DFT results

* CoGa5Zr3 (P-62m): r2SCAN meta-GGA states at the Fermi level per eV per atom of its element (Zr 4d) 0.64, states at the Fermi level per eV per atom of its element (Co 3d) 0.56, states at the Fermi level per eV per atom of its element (Ga 4s) 0.009, states at the Fermi level per eV per atom of its element (Ga 4p) 0.12
* AuCu3In (Imma): r2SCAN meta-GGA states at the Fermi level per eV per atom of its element (Cu 3d) 0.084, states at the Fermi level per eV per atom of its element (Au 5d) 0.080, states at the Fermi level per eV per atom of its element (In 5s) 0.080, states at the Fermi level per eV per atom of its element (In 5p) 0.46
* Ba3InIr3 (Cmcm): r2SCAN meta-GGA states at the Fermi level per eV per atom of its element (Ba 5d) 0.28, states at the Fermi level per eV per atom of its element (Ir 5d) 0.70, states at the Fermi level per eV per atom of its element (In 5s) 0.033, states at the Fermi level per eV per atom of its element (In 5p) 0.28
* Hf2ScZn9 (R-3m): r2SCAN meta-GGA states at the Fermi level per eV per atom of its element (Sc 3d) 1.13, states at the Fermi level per eV per atom of its element (Hf 5d) 1.31, states at the Fermi level per eV per atom of its element (Zn 3d) 0.014
* B4PuZr (P6/mmm): r2SCAN meta-GGA states at the Fermi level per eV per atom of its element (Pu 6d) 0.28, states at the Fermi level per eV per atom of its element (Pu 5f) 0.82, states at the Fermi level per eV per atom of its element (Zr 4d) 0.34, states at the Fermi level per eV per atom of its element (B 2p) 0.074
* CrCu2Se4Tl2 (C2/m): r2SCAN meta-GGA states at the Fermi level per eV per atom of its element (Tl 6s) 0.061, states at the Fermi level per eV per atom of its element (Tl 6p) 0.044, states at the Fermi level per eV per atom of its element (Cu 3d) 0.42, states at the Fermi level per eV per atom of its element (Cr 3d) 0.12, states at the Fermi level per eV per atom of its element (Se 4p) 0.50
* Au3BaPdPt (P-6m2): r2SCAN meta-GGA states at the Fermi level per eV per atom of its element (Ba 5d) 0.19, states at the Fermi level per eV per atom of its element (Pd 4d) 0.17, states at the Fermi level per eV per atom of its element (Pt 5d) 0.23, states at the Fermi level per eV per atom of its element (Au 5d) 0.076
* Au2La2Sr (P4/mbm): r2SCAN meta-GGA states at the Fermi level per eV per atom of its element (Sr 4d) 1.14, states at the Fermi level per eV per atom of its element (La 5d) 1.72, states at the Fermi level per eV per atom of its element (La 4f) 0.18, states at the Fermi level per eV per atom of its element (Au 5d) 0.069
* Bi5Sr8Zn (I-4): r²SCAN+rVV10 states at the Fermi level per eV per atom of its element (Sr 4d) 0.12, states at the Fermi level per eV per atom of its element (Zn 3d) 0.00, states at the Fermi level per eV per atom of its element (Bi 6s) 0.006, states at the Fermi level per eV per atom of its element (Bi 6p) 0.054
* Mg6Sr2Zn3 (P-62m): r2SCAN meta-GGA states at the Fermi level per eV per atom of its element (Sr 4d) 1.17, states at the Fermi level per eV per atom of its element (Zn 3d) 0.005
* Au4Cu5Pt (P4/mmm): r2SCAN meta-GGA states at the Fermi level per eV per atom of its element (Pt 5d) 0.38, states at the Fermi level per eV per atom of its element (Cu 3d) 0.11, states at the Fermi level per eV per atom of its element (Au 5d) 0.089
* La6NiGa2 (P-62m): r2SCAN meta-GGA states at the Fermi level per eV per atom of its element (La 5d) 0.88, states at the Fermi level per eV per atom of its element (La 4f) 0.11, states at the Fermi level per eV per atom of its element (Ni 3d) 0.16, states at the Fermi level per eV per atom of its element (Ga 4s) 0.033, states at the Fermi level per eV per atom of its element (Ga 4p) 0.52
* Au2P3 (C2/m): r2SCAN meta-GGA states at the Fermi level per eV per atom of its element (Au 5d) 0.010, states at the Fermi level per eV per atom of its element (P 3p) 0.010
* Co3CuPd2Se8 (R3m): r2SCAN meta-GGA states at the Fermi level per eV per atom of its element (Cu 3d) 0.29, states at the Fermi level per eV per atom of its element (Co 3d) 0.57, states at the Fermi level per eV per atom of its element (Pd 4d) 0.44, states at the Fermi level per eV per atom of its element (Se 4p) 0.46
* shandite-type In2Ni3Se2: r2SCAN meta-GGA states at the Fermi level per eV per atom of its element (Ni 3d) 0.77, states at the Fermi level per eV per atom of its element (In 5s) 0.17, states at the Fermi level per eV per atom of its element (In 5p) 0.14, states at the Fermi level per eV per atom of its element (Se 4p) 0.34
* AuMg6Rh2 (P-3m1): r2SCAN meta-GGA states at the Fermi level per eV per atom of its element (Rh 4d) 0.69, states at the Fermi level per eV per atom of its element (Au 5d) 0.068
* AlHfMn (Amm2): r2SCAN meta-GGA states at the Fermi level per eV per atom of its element (Hf 5d) 0.77, states at the Fermi level per eV per atom of its element (Mn 3d) 0.64, states at the Fermi level per eV per atom of its element (Al 3p) 0.20
* CaCu2Ge2 (I4/mmm): r2SCAN meta-GGA states at the Fermi level per eV per atom of its element (Ca 3d) 0.23, states at the Fermi level per eV per atom of its element (Cu 3d) 0.13, states at the Fermi level per eV per atom of its element (Ge 4s) 0.038, states at the Fermi level per eV per atom of its element (Ge 4p) 0.39
* AlCa2Ir2Mg (Ibam): r2SCAN meta-GGA states at the Fermi level per eV per atom of its element (Ca 3d) 0.21, states at the Fermi level per eV per atom of its element (Ir 5d) 0.17, states at the Fermi level per eV per atom of its element (Al 3p) 0.12
* AlAu3Cu (C2/m): r2SCAN meta-GGA states at the Fermi level per eV per atom of its element (Cu 3d) 0.12, states at the Fermi level per eV per atom of its element (Au 5d) 0.082, states at the Fermi level per eV per atom of its element (Al 3p) 0.43
* Fe5Hf4V (P4/mmm): r2SCAN meta-GGA states at the Fermi level per eV per atom of its element (Hf 5d) 0.24, states at the Fermi level per eV per atom of its element (V 3d) 0.43, states at the Fermi level per eV per atom of its element (Fe 3d) 0.54
* CSbTa3 (Cmcm): r2SCAN meta-GGA states at the Fermi level per eV per atom of its element (Ta 5d) 0.58, states at the Fermi level per eV per atom of its element (C 2p) 0.079, states at the Fermi level per eV per atom of its element (Sb 5s) 0.024, states at the Fermi level per eV per atom of its element (Sb 5p) 0.094
* Bi2SiY5 (Pnma): r²SCAN+rVV10 states at the Fermi level per eV per atom of its element (Y 4d) 0.97, states at the Fermi level per eV per atom of its element (Si 3p) 0.16, states at the Fermi level per eV per atom of its element (Bi 6s) 0.005, states at the Fermi level per eV per atom of its element (Bi 6p) 0.066
* GaNSr (P4/nmm): r2SCAN meta-GGA states at the Fermi level per eV per atom of its element (Sr 4d) 0.079, states at the Fermi level per eV per atom of its element (Ga 4s) 0.048, states at the Fermi level per eV per atom of its element (Ga 4p) 0.17, states at the Fermi level per eV per atom of its element (N 2p) 0.19
* FePS (P2/m): r2SCAN meta-GGA states at the Fermi level per eV per atom of its element (Fe 3d) 0.20, states at the Fermi level per eV per atom of its element (P 3p) 0.031, states at the Fermi level per eV per atom of its element (S 3p) 0.048
* BaCu2LaO5 (P4/mmm): r2SCAN meta-GGA states at the Fermi level per eV per atom of its element (Ba 5d) 0.004, states at the Fermi level per eV per atom of its element (La 5d) 0.003, states at the Fermi level per eV per atom of its element (La 4f) 0.004, states at the Fermi level per eV per atom of its element (Cu 3d) 0.11, states at the Fermi level per eV per atom of its element (O 2p) 0.061
* VWNiIr (Pmmm): r2SCAN meta-GGA states at the Fermi level per eV per atom of its element (V 3d) 0.77, states at the Fermi level per eV per atom of its element (W 5d) 0.54, states at the Fermi level per eV per atom of its element (Ni 3d) 0.36, states at the Fermi level per eV per atom of its element (Ir 5d) 0.28
* CuZnZr (P-6m2): r2SCAN meta-GGA states at the Fermi level per eV per atom of its element (Zr 4d) 1.10, states at the Fermi level per eV per atom of its element (Cu 3d) 0.13, states at the Fermi level per eV per atom of its element (Zn 3d) 0.018
* ScAu3Zn2 (P-3m1): r2SCAN meta-GGA states at the Fermi level per eV per atom of its element (Sc 3d) 0.84, states at the Fermi level per eV per atom of its element (Au 5d) 0.064, states at the Fermi level per eV per atom of its element (Zn 3d) 0.006
* Np3P4Rh4 (Immm): r2SCAN meta-GGA states at the Fermi level per eV per atom of its element (Np 6d) 0.33, states at the Fermi level per eV per atom of its element (Np 5f) 0.74, states at the Fermi level per eV per atom of its element (Rh 4d) 0.42, states at the Fermi level per eV per atom of its element (P 3p) 0.19
* Sn6SeS5 (C2/m): r²SCAN+rVV10 states at the Fermi level per eV per atom of its element (Sn 5s) 0.001, states at the Fermi level per eV per atom of its element (Sn 5p) 0.002, states at the Fermi level per eV per atom of its element (Se 4p) 0.001, states at the Fermi level per eV per atom of its element (S 3p) 0.001
* C2SeTi4 (Cmcm): r2SCAN meta-GGA states at the Fermi level per eV per atom of its element (Ti 3d) 0.92, states at the Fermi level per eV per atom of its element (C 2p) 0.075, states at the Fermi level per eV per atom of its element (Se 4p) 0.096